DFT results

With PBEsol at r2SCAN's lattice, we obtain for a Zn–F defect pair (Zn_Si–F_i) in diamond cubic Si [Fd-3m] (q = 0, point group Cs) a F-Si bond distance at the defect in the 64-site cell with one k-point of 1.666 Å.

With r2SCAN+rVV10, we obtain for an F atom (bonded to Si, and to Al of the surface; one of 2 alike) of intact adsorbed SiF4 on bare AlN(10-10) (coverage 1.08 per nm²) (remark: at best metastable, as a reacted form is lower) an interatomic distance between bonded F and Si atoms of 1.59 Å, a F(adsorbate)-Al(surface) bond distance of 2.16 Å and a height z (z = 0 at the top heavy atom of the adsorbate-free surface) of 1.8 Å.

With RPBE at r2SCAN's lattice, we obtain for a F–vacancy defect pair (F_O–V_Si) in alpha-quartz SiO2 (defect charge 0, C1 point symmetry) a F–Si bond length at the defect of 1.584 Å and an O-O bond distance at the defect site of 1.490 Å.

With PBEsol at r2SCAN's lattice, we obtain for a F–vacancy defect pair (F_C–V_C) in 4H-SiC [P63mc] (polytype 4H, defect charge -1, local symmetry C1) a F–Si bond length at the defect of 1.636 Å.

Calculations on F on O's site next to a vacancy of Hf in HfSiO4 [I41/amd] (charge -3, Cs symmetry) with r2SCAN yield a F–Si bond length at the defect of 1.617 Å and a total spin magnetic moment of 0 Bohr magnetons.

With r2SCAN+rVV10, we obtain for an F atom (in F3Si; bonded to Si, and to Hf of the surface) of reacted SiF4 (split into F3Si (on Hf and O) and F (on Hf)) on clean m-HfO2(-111) (adsorption density 0.76 nm⁻²) (remark: other products may be lower) an interatomic distance between bonded F and Si atoms of 1.61 Å, a F(adsorbate)-Hf(surface) bond distance of 2.43 Å and a height z (z = 0 at the top heavy atom of the adsorbate-free surface) of 1.0 Å.